Calculations on ordered MgS0.25Se0.75 [#221] (uniaxially strained by -0.8% along [110]) with PET-OMAD-S (machine-learned potential) yield a strain-induced change in total energy of 0.432 meV/atom and a longitudinal stress in uniaxial tension (+) or compression (−) of -0.876 GPa.